Simulation summary

Task: estimate the CCSD(T)//ωB97X-D3(BJ) result for the gas-phase dissociative electron attachment e⁻ + MoCp(OMe) → MoCp⁻ + OCH3 (remark: not checked against measurements).
Answer: thermodynamic threshold energy at 0 K 3.97 eV

Q: What does HSE06 on r²SCAN geometries give for an In atom (bonded to 5 O and 1 H; to 5 O without the defect; 2.15 Å from the defect) at an O vacancy with one H 3.5 Å away (charge -1; as H on metal; the missing O was bonded to 1 In, 1 Ga and 1 Zn; the metals nearest to the vacant site are Zn at 1.7 Å, In at 1.9 Å, In at 2.4 Å, Zn at 3.3 Å and In at 3.4 Å) in amorphous In-Ga-Zn oxide (In:Ga:Zn = 2:1:2) (remark: such values missed their lab check, which had only other elements; a learned potential made the glass; it may ionize in a larger cell; metals trap two of the electrons, and in HSE06 such forms are almost never as stable as charge +1)?
A: The C_Q (e²qQ/h) of ¹¹⁵In is -243 MHz.

Q: What does ωB97X-D3(BJ) give for the ligand redistribution InH(CH3)2(g) + BH3(g) → InH2(CH3)(g) + BH2CH3(g)?
A: The S(products) − S(reactants) at 298 K and 1 bar is 17.0 J/(mol K) and the zero-point energy correction to the reaction enthalpy is 0.1 kJ/mol.

Q: What does PBE0-D3(BJ)/SMD//B3LYP-D4 with no outer waters and a literature proton hydration energy give for the aqueous equilibrium [As(HPO4)(OH)4]⁻ ⇌ [AsO2(HPO4)(OH)]²⁻ + H2O + H⁺ (ligand, in any protonation state: phosphate) (remark: the same calculation in ωB97M-V/SMD missed its lab check; the method's mean absolute error on like measurements is 4.1 log units)?
A: The acidity constant pK_a at 25 °C is 4.6.

Q: What does r²SCAN+rVV10 give for an individual Re adatom on a bare (100)-oriented cubic TaN substrate with structural distortion (no reaction with the surface) (remark: this method missed its lab check; rests on an intact structure that is metastable against reacting with the surface; the slab's magnetism may be an artefact; a soft, vacancy-free slab, unlike the real crystal)?
A: The E_bind vs. free atom (> 0 if bound) is 4.25 eV.

Q: What does r²SCAN on HSE06 geometries give for the complex formed by a Li dopant on a Ga site and interstitial Li (Li_Ga–Li_i) in wurtzite GaN (0 charge state, S = 1/2, symmetry close to Cs)?
A: The total spin population on the Ga atoms is -0.03 electrons, the total spin population on the Li atoms is 0.02 electrons and the total spin population on the N atoms is 1.00 electrons.

Task: estimate the r²SCAN+rVV10 result for the band of the skeletal bend at Si bonded to C, two N and O (mixed with the skeletal bend at N bonded to two C and Si; 2 modes per cell) at the reacting site after the step O-H* + SiMe2(NMe2)2 → O-SiMe(NMe2)2* + CH4 on amorphous SiO2 surface carrying 4.1 × 10¹⁴ OH/cm² (computational cell 1.5 nm² in area) (remark: one small patch, and a learned potential made the glass; the product may have lower forms).
Answer: participation of the named motion in the band 38 %

Task: estimate the r²SCAN+rVV10//rev-vdW-DF2 result for the reaction RuCl* → Ru* + Cl* on Ru/Si-terminated CsCl-type RuSi(110) precovered with 14.4 Si per nm² (slab area 0.97 × 10⁻¹⁴ cm² per cell) (remark: the same calculation in rev-vdW-DF2 missed its lab check on clean surfaces' barriers; an adsorbed state may be short-lived; the surface itself rearranges).
Answer: forward barrier Ea,fwd, referenced to the adsorbed reactant 0.09 eV